{"formula": "low-density a-InGaZnO4 model with ρ = 5.24 g·cm⁻³", "case": "O atom (bonded to 1 In, 1 Ga and 1 Zn at 1.83 to 2.07 Å), quenched sample no. 7, free of defects", "xc": "HSE06 on r2SCAN geometries", "remark": "such values missed their lab check; a learned potential made the glass", "¹⁷O QCC (C_Q) [MHz]": 6.00}